First-principles data

| Compound | Symmetry | System | Method | Remark | Result | measured |
|---|---|---|---|---|---|---|
| ordered In₀.₅Ga₀.₅F₂ | Cc | - | DFT-r2SCAN | - | E_form -2.56 eV/atom | - |
| Ba₅Si₄O₈Cl₁₀(0001) surface | P3̄m1 | - | DFT-r2SCAN | - | surface energy 0.02 J m⁻² | - |
| Cs₁₂Ag₆Bi₅AuCl₃₆(001) surface | C2/m | - | DFT-r2SCAN | - | surface energy 0.19 J m⁻² | - |
| KPd₄As₂ | R3̄m | - | DFT-r2SCAN | - | volume per atom 20.0 Å^3/atom | - |
| Li₂Ag₁₁Te₂ | P3̄ | - | DFT-r2SCAN | - | E_form -0.15 eV/atom | - |
| MgCu2-type ZrW₂(210) surface | - | - | DFT-r2SCAN | - | surface energy 3.28 J m⁻² | - |
| PrPdGa₂(010) surface | Cmcm | - | DFT-r2SCAN | - | work function 3.15 eV | - |
| CaMg₇O₈ | Fm3̄m | - | DFT-PBEsol | - | incompressibility 150 GPa | - |
| Gd2BiO2 | I4/mmm | - | r²SCAN+rVV10 | - | volumetric mass density 9.00 g/cm³; energy above the convex hull of competing phases -104 meV atom⁻¹; cohesive energy 6.28 eV/atom; D(E_F) 0.12 per eV per atom | - |
| SmGaN(110) surface | P4/nmm | - | DFT-r2SCAN | - | work function 2.59 eV | - |
| Cs2NaYH6 | Fm-3m | - | DFT-HSE06 | - | calculated energy gap 3.94 eV | - |
| Zr3Tl2C2 | P63/mmc | - | DFT-PBEsol | - | volumetric mass density 9.34 g/cm³; energy above the convex hull of competing phases 46 meV atom⁻¹; D(E_F) 0.37 per eV per atom | - |
| Mo₈Si₁₅As | P4mm | - | DFT-r2SCAN | - | net spin moment 0.00 μB per atom | - |
| In3W2Se7 | P-6 | - | DFT-r2SCAN | - | volume per atom 27.0 Å^3/atom | - |
| Cu₂Th₃S₇ | P6₃ | neutral S vacancy | DFT-r2SCAN | - | M_tot(with vacancy) − M_tot(pristine) 0.00 μ_B | - |
| Nb₅Tl₂Te₂ | I4/mmm | - | r²SCAN+rVV10 | - | mean specific surface energy of the Wulff polyhedron 0.61 J m⁻²; surface area fraction of the dominant form on the equilibrium crystal shape 61 %; flatness of the minimum-surface-energy crystal shape 3.16; elongation of the equilibrium crystal shape 1; formation energy ΔE_f for a 5 nm crystallite -0.039 eV/atom | - |
| FeMoO₄Cl | P4/nmm | - | r²SCAN+U+rVV10 | - | elongation of the equilibrium crystal shape 1; flatness of the minimum-surface-energy crystal shape 1.47; surface area fraction of the dominant form on the equilibrium crystal shape 31 %; mean specific surface energy of the Wulff polyhedron 0.43 J m⁻²; formation energy ΔE_f for a 5 nm crystallite -1.617 eV/atom; sphericity of the equilibrium crystal shape 0.90 | - |
| HfFeSn | P6₃mc | - | DFT-r2SCAN | - | maximum magnetic moment on an individual atom 2.48 μ_B; saturation magnetisation μ_0M_s 0.00 T; Fermi-level spin polarization magnitude 0.00 %; energetic preference for ferromagnetism over the lowest-lying alternative ordering -62 meV per magnetic atom | - |
| Na₂S·5H₂O | Cmcm | - | r²SCAN+rVV10 | - | volumetric mass density 1.66 g/cm³; energy above the convex hull of competing phases -10 meV atom⁻¹; cohesive energy 3.52 eV/atom | density 1.58 g/cm³ |
| ScTiRu4AlSi | P4/mmm | (001) surface | DFT-r2SCAN | - | surface energy 2.15 J m⁻² | - |
| YBi2ScO8 | P2/c | - | r²SCAN+rVV10 | - | E_form -2.21 eV/atom | - |
| ordered PdSb₀.₅AsP₀.₅ | P2/c | - | DFT-r2SCAN | - | calculated lowest direct bandgap 0.40 eV | - |
| Hf₁₁Ge₂N₁₀ | R3̄m | - | DFT-r2SCAN | - | E_form -1.67 eV/atom | - |
| AgNi₂AlO₆(001) surface | C2/m | no spin | DFT-r2SCAN | may be polar | surface energy 0.99 J m⁻² | - |
| La₃BiSe₃ | R3c | - | DFT-HSE06 | - | calculated energy gap 0.85 eV | - |
| calcium peroxide | Pa3̄ | - | DFT-HSE06 | - | calculated energy gap 5.83 eV | - |
| Sr9YV6O26 | Pm | - | r²SCAN+U | the magnetic order is undecided | net spin moment 0.02 μB per atom | - |
| Zr₃Re₁₀N₂₀ | Pmma | neutral N vacancy | DFT-r2SCAN | - | M_tot(with vacancy) − M_tot(pristine) 0.00 μ_B | - |
| Pd₄Pt₁₁Hg₂Bi₁₂Te₂ | R3̄m | - | r²SCAN+rVV10 | - | volume per atom 22.4 Å^3/atom | - |
| Ta₄Rh₉Pt₇ | Pm | - | DFT-r2SCAN | - | volume per atom 14.9 Å^3/atom | - |
| LiSr₆La₂V₃O₁₆ | C2/m | - | r²SCAN+U | - | volumetric mass density 5.46 g/cm³; energy above the convex hull of competing phases 15 meV atom⁻¹ | - |
| TiV₃Ni₁₂ | P4/mmm | - | DFT-r2SCAN | - | volumetric mass density 8.54 g/cm³; energy above the convex hull of competing phases 13 meV atom⁻¹; cohesive energy 4.93 eV/atom; D(E_F) 0.58 per eV per atom | - |